First-principles data

We ran r²SCAN with a full core hole on an O atom (neighbours In at 2.10 Å (which has 5 O), In at 2.13 Å (6 O), In at 2.17 Å (6 O), In at 2.55 Å (6 O)) in amorphous mixed oxide of indium, gallium and zinc in the atomic proportions 5:1:3 (defect-free, quenched sample 5, 1 eV broadening, energy scale calibrated to ZnO's measured peak) (remark: such values missed their lab check; a learned potential made the glass) and found that its O K-edge onset energy (σ = 0.25 Mb) is 531.20 eV, its intensity-weighted mean energy of the O K-edge absorption (528–548 eV) is 538.20 eV, its 1st peak energy in O K-XANES (of 3 peaks) is 533.1 eV, its energy position of oxygen K-edge XANES peak 2 of 3 is 539.0 eV and its E_peak (O K-edge absorption, peak 3 of 3) is 544.0 eV.

We ran r²SCAN with half a core hole on an O atom (neighbours Ga at 1.83 Å (which has 4 O), Ga at 1.88 Å (4 O), Zn at 1.97 Å (5 O)) in amorphous Ga-Zn oxide (Ga:Zn = 1:1) (defect-free, quenched sample 7, 1 eV broadening, energy scale calibrated to ZnO's measured peak) (remark: such values missed their lab check; a learned potential made the glass) and found that its O K-edge onset energy (σ = 0.25 Mb) is 532.75 eV, its intensity-weighted mean energy of the O K-edge absorption (528–548 eV) is 539.17 eV, its 1st peak energy in O K-XANES (of 4 peaks) is 535.6 eV, its energy position of oxygen K-edge XANES peak 2 of 4 is 538.3 eV, its E_peak (O K-edge absorption, peak 3 of 4) is 542.7 eV and its position of the 4th of 4 absorption peaks at the O K edge is 546.1 eV.

When an O atom (neighbours Ga at 1.88 Å (which has 4 O), Zn at 1.96 Å (4 O), Zn at 2.09 Å (4 O), Zn at 2.18 Å (4 O); 2.66 Å from the defect) at an O vacancy (charge +2; the missing O was bonded to 1 Ga and 2 Zn; nearest metals Zn at 2.3 Å, Zn at 2.6 Å, Zn at 2.7 Å, Zn at 2.7 Å and Ga at 3.1 Å) in amorphous Ga-Zn oxide (Ga:Zn = 1:5) (1 eV broadening, energy scale calibrated to ZnO's measured peak) is calculated with LAK with a full core hole on r²SCAN geometries (remark: such values missed their lab check; a learned potential made the glass; includes a lasting rearrangement of the glass), the O K-edge onset energy (σ = 0.25 Mb) is 531.80 eV, the intensity-weighted mean energy of the O K-edge absorption (528–548 eV) is 538.53 eV, the 1st peak energy in O K-XANES (of 3 peaks) is 533.2 eV, the energy position of oxygen K-edge XANES peak 2 of 3 is 535.1 eV and the E_peak (O K-edge absorption, peak 3 of 3) is 542.6 eV.

We ran r²SCAN with a full core hole on an O atom (neighbours Ga at 1.79 Å (which has 4 O), In at 2.08 Å (6 O), In at 2.19 Å (6 O)) in a-InGaZnO4 obtained at a quenching rate of 3 K ps⁻¹ (defect-free, quenched sample 7, 1 eV broadening, energy scale calibrated to ZnO's measured peak) (remark: such values missed their lab check; a learned potential made the glass) and found that its O K-edge onset energy (σ = 0.25 Mb) is 532.00 eV, its intensity-weighted mean energy of the O K-edge absorption (528–548 eV) is 538.79 eV, its 1st peak energy in O K-XANES (of 3 peaks) is 533.3 eV, its energy position of oxygen K-edge XANES peak 2 of 3 is 535.6 eV and its E_peak (O K-edge absorption, peak 3 of 3) is 547.0 eV.

We ran r²SCAN with a full core hole on an O atom (neighbours Ga at 1.85 Å (which has 5 O), Ga at 1.86 Å (4 O), Zn at 2.05 Å (5 O), Ga at 2.07 Å (6 O)) in amorphous mixed oxide of indium, gallium and zinc in the atomic proportions 1:4:1 (defect-free, quenched sample 7, 1 eV broadening, energy scale calibrated to ZnO's measured peak) (remark: such values missed their lab check; a learned potential made the glass) and found that its O K-edge onset energy (σ = 0.25 Mb) is 533.34 eV, its intensity-weighted mean energy of the O K-edge absorption (528–548 eV) is 539.47 eV, its 1st peak energy in O K-XANES (of 4 peaks) is 535.0 eV, its energy position of oxygen K-edge XANES peak 2 of 4 is 541.5 eV, its E_peak (O K-edge absorption, peak 3 of 4) is 543.7 eV and its position of the 4th of 4 absorption peaks at the O K edge is 547.3 eV.

We ran r²SCAN with half a core hole on an O atom (neighbours Ga at 1.93 Å (which has 4 O), Ga at 2.01 Å (4 O), Zn at 2.10 Å (4 O), Zn at 2.12 Å (4 O); 2.54 Å from the defect) at an O vacancy (charge +2; the missing O was bonded to 2 Ga and 1 Zn; nearest metals Ga at 2.0 Å, Ga at 2.4 Å, Zn at 2.9 Å, Ga at 3.0 Å and Zn at 3.7 Å) in non-crystalline Ga-Zn oxide of metal composition Ga:Zn = 2:1 (1 eV broadening, energy scale calibrated to ZnO's measured peak) (remark: such values missed their lab check; a learned potential made the glass; includes a lasting rearrangement of the glass) and found that its O K-edge onset energy (σ = 0.25 Mb) is 532.76 eV, its intensity-weighted mean energy of the O K-edge absorption (528–548 eV) is 538.62 eV, its 1st peak energy in O K-XANES (of 3 peaks) is 534.4 eV, its energy position of oxygen K-edge XANES peak 2 of 3 is 537.0 eV and its E_peak (O K-edge absorption, peak 3 of 3) is 543.2 eV.

When the mean spectrum of 8 random O atoms in non-crystalline Ga-Zn oxide of metal composition Ga:Zn = 1:2 (defect-free, quenched sample 5, 1 eV broadening, energy scale calibrated to ZnO's measured peak) is calculated with r²SCAN with a full core hole (remark: such values missed their lab check; a learned potential made the glass), the O K-edge onset energy (σ = 0.25 Mb) is 532.40 eV, the intensity-weighted mean energy of the O K-edge absorption (528–548 eV) is 538.66 eV and the O K-edge absorption peak energy (single peak) is 534.5 eV.

We ran r²SCAN with a full core hole on an O atom (neighbours Ga at 1.85 Å (which has 4 O), Zn at 1.92 Å (5 O), In at 2.39 Å (5 O), In at 2.43 Å (6 O)) in amorphous mixed oxide of indium, gallium and zinc in the atomic proportions 3:2:1 (defect-free, quenched sample 8, 1 eV broadening, energy scale calibrated to ZnO's measured peak) (remark: such values missed their lab check; a learned potential made the glass) and found that its O K-edge onset energy (σ = 0.25 Mb) is 531.84 eV, its intensity-weighted mean energy of the O K-edge absorption (528–548 eV) is 538.56 eV, its 1st peak energy in O K-XANES (of 3 peaks) is 533.6 eV, its energy position of oxygen K-edge XANES peak 2 of 3 is 536.2 eV and its E_peak (O K-edge absorption, peak 3 of 3) is 537.9 eV.

We ran LAK with a full core hole on r²SCAN geometries on an O atom (neighbours Ga at 1.84 Å (which has 5 O), Ga at 1.86 Å (4 O), In at 2.15 Å (5 O)) in amorphous mixed oxide of indium, gallium and zinc in the atomic proportions 1:2:1 (defect-free, quenched sample 6, 1 eV broadening, energy scale calibrated to ZnO's measured peak) (remark: such values missed their lab check; a learned potential made the glass) and found that its O K-edge onset energy (σ = 0.25 Mb) is 532.55 eV, its intensity-weighted mean energy of the O K-edge absorption (528–548 eV) is 538.56 eV, its 1st peak energy in O K-XANES (of 3 peaks) is 534.3 eV, its energy position of oxygen K-edge XANES peak 2 of 3 is 536.2 eV and its E_peak (O K-edge absorption, peak 3 of 3) is 547.2 eV.

When an O atom (neighbours Zn at 1.93 Å (which has 4 O), Zn at 1.98 Å (4 O), Zn at 2.03 Å (4 O), In at 2.25 Å (5 O)) in non-crystalline In-Zn oxide of metal composition In:Zn = 1:3 (defect-free, quenched sample 7, 1 eV broadening, energy scale calibrated to ZnO's measured peak) is calculated with r²SCAN with half a core hole (remark: such values missed their lab check; a learned potential made the glass), the O K-edge onset energy (σ = 0.25 Mb) is 531.73 eV, the intensity-weighted mean energy of the O K-edge absorption (528–548 eV) is 538.55 eV, the 1st peak energy in O K-XANES (of 4 peaks) is 534.4 eV, the energy position of oxygen K-edge XANES peak 2 of 4 is 536.6 eV, the E_peak (O K-edge absorption, peak 3 of 4) is 544.1 eV and the position of the 4th of 4 absorption peaks at the O K edge is 546.8 eV.

When an O atom (neighbours Zn at 1.88 Å (which has 3 O), In at 2.12 Å (5 O), In at 2.19 Å (5 O); 2.44 Å from the defect) at an O vacancy (charge +2; the missing O was bonded to 1 In and 3 Zn; nearest metals In at 2.1 Å, Zn at 2.3 Å, Zn at 2.5 Å, Zn at 2.8 Å and Ga at 3.4 Å) in amorphous mixed oxide of indium, gallium and zinc in the atomic proportions 1:1:2 (1 eV broadening, energy scale calibrated to ZnO's measured peak) is calculated with r²SCAN with half a core hole (remark: such values missed their lab check; a learned potential made the glass), the O K-edge onset energy (σ = 0.25 Mb) is 530.92 eV, the intensity-weighted mean energy of the O K-edge absorption (528–548 eV) is 538.28 eV, the 1st peak energy in O K-XANES (of 3 peaks) is 532.5 eV, the energy position of oxygen K-edge XANES peak 2 of 3 is 536.3 eV and the E_peak (O K-edge absorption, peak 3 of 3) is 540.4 eV.

When an O atom (neighbours Ga at 1.84 Å (which has 4 O), Ga at 1.87 Å (4 O), Ga at 1.93 Å (5 O)) in non-crystalline Ga-Zn oxide of metal composition Ga:Zn = 5:1 (defect-free, quenched sample 2, 1 eV broadening, energy scale calibrated to ZnO's measured peak) is calculated with r²SCAN with a full core hole (remark: such values missed their lab check; a learned potential made the glass), the O K-edge onset energy (σ = 0.25 Mb) is 532.80 eV, the intensity-weighted mean energy of the O K-edge absorption (528–548 eV) is 539.12 eV, the 1st peak energy in O K-XANES (of 3 peaks) is 535.5 eV, the energy position of oxygen K-edge XANES peak 2 of 3 is 540.8 eV and the E_peak (O K-edge absorption, peak 3 of 3) is 544.4 eV.

When an O atom (neighbours Ga at 1.84 Å (which has 4 O), In at 2.11 Å (5 O), In at 2.22 Å (5 O)) in amorphous mixed oxide of indium, gallium and zinc in the atomic proportions 2:2:1 (defect-free, quenched sample 6, 1 eV broadening, energy scale calibrated to ZnO's measured peak) is calculated with r²SCAN with half a core hole (remark: such values missed their lab check; a learned potential made the glass), the O K-edge onset energy (σ = 0.25 Mb) is 531.57 eV, the intensity-weighted mean energy of the O K-edge absorption (528–548 eV) is 538.48 eV, the 1st peak energy in O K-XANES (of 3 peaks) is 534.3 eV, the energy position of oxygen K-edge XANES peak 2 of 3 is 537.8 eV and the E_peak (O K-edge absorption, peak 3 of 3) is 544.1 eV.

When an O atom (of a hydroxyl; neighbours Ga at 1.88 Å (which has 4 O), Zn at 2.15 Å (5 O), In at 2.32 Å (6 O); H at 1.023 Å; 1.02 Å from the defect) at interstitial H (charge +1; as a hydroxyl; nearest metals In at 2.5 Å, Ga at 2.6 Å, Zn at 2.6 Å, In at 2.6 Å and In at 2.7 Å) in amorphous mixed oxide of indium, gallium and zinc in the atomic proportions 3:1:1 (1 eV broadening, energy scale calibrated to ZnO's measured peak) is calculated with LAK with a full core hole on r²SCAN geometries (remark: such values missed their lab check; a learned potential made the glass), the O K-edge onset energy (σ = 0.25 Mb) is 533.75 eV, the intensity-weighted mean energy of the O K-edge absorption (528–548 eV) is 539.98 eV, the 1st peak energy in O K-XANES (of 2 peaks) is 535.9 eV and the energy position of oxygen K-edge XANES peak 2 of 2 is 539.5 eV.

We ran LAK with a full core hole on r²SCAN geometries on an O atom (neighbours Zn at 1.89 Å (which has 4 O), In at 2.12 Å (5 O), Zn at 2.13 Å (5 O), In at 2.32 Å (6 O)) in non-crystalline In-Zn oxide of metal composition In:Zn = 2:1 (defect-free, quenched sample 7, 1 eV broadening, energy scale calibrated to ZnO's measured peak) (remark: such values missed their lab check; a learned potential made the glass) and found that its O K-edge onset energy (σ = 0.25 Mb) is 531.63 eV, its intensity-weighted mean energy of the O K-edge absorption (528–548 eV) is 538.15 eV, its 1st peak energy in O K-XANES (of 3 peaks) is 533.6 eV, its energy position of oxygen K-edge XANES peak 2 of 3 is 536.3 eV and its E_peak (O K-edge absorption, peak 3 of 3) is 546.1 eV.

When an O atom (neighbours Ga at 1.82 Å (which has 4 O), Ga at 1.87 Å (4 O), In at 2.15 Å (5 O)) in amorphous mixed oxide of indium, gallium and zinc in the atomic proportions 1:3:2 (defect-free, quenched sample 7, 1 eV broadening, energy scale calibrated to ZnO's measured peak) is calculated with LAK with a full core hole on r²SCAN geometries (remark: such values missed their lab check; a learned potential made the glass), the O K-edge onset energy (σ = 0.25 Mb) is 532.46 eV, the intensity-weighted mean energy of the O K-edge absorption (528–548 eV) is 538.78 eV, the 1st peak energy in O K-XANES (of 3 peaks) is 533.9 eV, the energy position of oxygen K-edge XANES peak 2 of 3 is 538.0 eV and the E_peak (O K-edge absorption, peak 3 of 3) is 546.8 eV.

We ran LAK with a full core hole on r²SCAN geometries on an O atom (of a hydroxyl; neighbours In at 2.14 Å (which has 6 O), In at 2.25 Å (6 O), In at 2.30 Å (6 O); H at 0.989 Å; 0.99 Å from the defect) at interstitial H (charge +1; as a hydroxyl; nearest metals In at 2.4 Å, In at 2.6 Å, In at 2.7 Å, In at 2.8 Å and In at 3.1 Å) in amorphous mixed oxide of indium, gallium and zinc in the atomic proportions 10:1:1 (1 eV broadening, energy scale calibrated to ZnO's measured peak) (remark: such values missed their lab check; a learned potential made the glass) and found that its O K-edge onset energy (σ = 0.25 Mb) is 533.42 eV, its intensity-weighted mean energy of the O K-edge absorption (528–548 eV) is 539.44 eV, its 1st peak energy in O K-XANES (of 3 peaks) is 536.2 eV, its energy position of oxygen K-edge XANES peak 2 of 3 is 538.7 eV and its E_peak (O K-edge absorption, peak 3 of 3) is 540.8 eV.

When an O atom (neighbours Ga at 1.81 Å (which has 4 O), Zn at 2.00 Å (4 O), In at 2.11 Å (5 O)) in amorphous mixed oxide of indium, gallium and zinc in the atomic proportions 2:1:2 (defect-free, quenched sample 6, 1 eV broadening, energy scale calibrated to ZnO's measured peak) is calculated with LAK with a full core hole on r²SCAN geometries (remark: such values missed their lab check; a learned potential made the glass), the O K-edge onset energy (σ = 0.25 Mb) is 532.09 eV, the intensity-weighted mean energy of the O K-edge absorption (528–548 eV) is 538.23 eV, the 1st peak energy in O K-XANES (of 3 peaks) is 534.6 eV, the energy position of oxygen K-edge XANES peak 2 of 3 is 536.3 eV and the E_peak (O K-edge absorption, peak 3 of 3) is 544.9 eV.

When an O atom (neighbours Ga at 1.93 Å (which has 4 O), In at 2.20 Å (5 O), In at 2.37 Å (5 O), In at 2.42 Å (6 O); 3.18 Å from the defect) at an O vacancy (charge 0; the missing O was bonded to 2 In and 2 Ga; nearest metals Ga at 1.7 Å, In at 2.3 Å, Ga at 2.4 Å, In at 2.5 Å and Ga at 3.5 Å) in amorphous In-Ga oxide (In:Ga = 3:1) (1 eV broadening, energy scale calibrated to ZnO's measured peak) is calculated with r²SCAN with a full core hole (remark: such values missed their lab check; a learned potential made the glass; the structure isn't a minimum in HSE06; it may ionize in a larger cell), the O K-edge onset energy (σ = 0.25 Mb) is 531.83 eV, the intensity-weighted mean energy of the O K-edge absorption (528–548 eV) is 537.93 eV, the 1st peak energy in O K-XANES (of 2 peaks) is 533.2 eV and the energy position of oxygen K-edge XANES peak 2 of 2 is 539.0 eV.

We ran r²SCAN with a full core hole on an O atom (neighbours Ga at 1.83 Å (which has 4 O), Ga at 1.99 Å (5 O), In at 2.18 Å (6 O)) in amorphous mixed oxide of indium, gallium and zinc in the atomic proportions 2:3:1 (defect-free, quenched sample 7, 1 eV broadening, energy scale calibrated to ZnO's measured peak) (remark: such values missed their lab check; a learned potential made the glass) and found that its O K-edge onset energy (σ = 0.25 Mb) is 532.03 eV, its intensity-weighted mean energy of the O K-edge absorption (528–548 eV) is 538.71 eV, its 1st peak energy in O K-XANES (of 4 peaks) is 534.5 eV, its energy position of oxygen K-edge XANES peak 2 of 4 is 538.5 eV, its E_peak (O K-edge absorption, peak 3 of 4) is 540.1 eV and its position of the 4th of 4 absorption peaks at the O K edge is 546.4 eV.

When an O atom (neighbours Zn at 1.90 Å (which has 4 O), Zn at 1.92 Å (4 O), Zn at 1.96 Å (4 O), In at 2.22 Å (5 O)) in non-crystalline In-Zn oxide of metal composition In:Zn = 1:5 (defect-free, quenched sample 1, 1 eV broadening, energy scale calibrated to ZnO's measured peak) is calculated with LAK with a full core hole on r²SCAN geometries (remark: such values missed their lab check; a learned potential made the glass), the O K-edge onset energy (σ = 0.25 Mb) is 532.31 eV, the intensity-weighted mean energy of the O K-edge absorption (528–548 eV) is 538.57 eV and the O K-edge absorption peak energy (single peak) is 534.2 eV.

We ran LAK with a full core hole on r²SCAN geometries on an O atom (neighbours Ga at 1.83 Å (which has 5 O), Ga at 1.86 Å (5 O), In at 2.17 Å (6 O)) in non-crystalline In-Ga oxide of metal composition In:Ga = 1:2 (defect-free, quenched sample 6, 1 eV broadening, energy scale calibrated to ZnO's measured peak) (remark: such values missed their lab check; a learned potential made the glass) and found that its O K-edge onset energy (σ = 0.25 Mb) is 532.25 eV, its intensity-weighted mean energy of the O K-edge absorption (528–548 eV) is 538.96 eV, its 1st peak energy in O K-XANES (of 3 peaks) is 534.1 eV, its energy position of oxygen K-edge XANES peak 2 of 3 is 537.0 eV and its E_peak (O K-edge absorption, peak 3 of 3) is 539.2 eV.

We ran r²SCAN with a full core hole on an O atom (neighbours Ga at 1.85 Å (which has 4 O), Zn at 2.01 Å (3 O), Zn at 2.07 Å (5 O), Ga at 2.13 Å (5 O); 2.76 Å from the defect) at an O vacancy (charge 0; the missing O was bonded to 1 Ga and 3 Zn; nearest metals Zn at 1.7 Å, Zn at 1.7 Å, Zn at 1.9 Å, Ga at 2.1 Å and Ga at 3.3 Å) in amorphous mixed oxide of indium, gallium and zinc in the atomic proportions 1:3:6 (1 eV broadening, energy scale calibrated to ZnO's measured peak) (remark: such values missed their lab check; a learned potential made the glass) and found that its O K-edge onset energy (σ = 0.25 Mb) is 532.07 eV, its intensity-weighted mean energy of the O K-edge absorption (528–548 eV) is 538.65 eV, its 1st peak energy in O K-XANES (of 3 peaks) is 534.1 eV, its energy position of oxygen K-edge XANES peak 2 of 3 is 539.9 eV and its E_peak (O K-edge absorption, peak 3 of 3) is 546.4 eV.

When an O atom (neighbours Ga at 1.85 Å (which has 4 O), Ga at 1.86 Å (4 O), In at 2.21 Å (4 O)) in non-crystalline In-Ga oxide of metal composition In:Ga = 2:1 (defect-free, quenched sample 1, 1 eV broadening, energy scale calibrated to ZnO's measured peak) is calculated with r²SCAN with a full core hole (remark: such values missed their lab check; a learned potential made the glass), the O K-edge onset energy (σ = 0.25 Mb) is 532.48 eV, the intensity-weighted mean energy of the O K-edge absorption (528–548 eV) is 538.54 eV, the 1st peak energy in O K-XANES (of 3 peaks) is 534.6 eV, the energy position of oxygen K-edge XANES peak 2 of 3 is 537.2 eV and the E_peak (O K-edge absorption, peak 3 of 3) is 545.1 eV.